Computed values

Pb3CdSSe3 [R3m], -2% biaxial strain in the (0001) plane; GGA-PBE; harmonic mean of the directional hole effective masses 0.232 mₑ; E_strain 5.918 meV/atom; average in-plane stress (σ_xx + σ_yy)/2 (tensile > 0) -1.695 GPa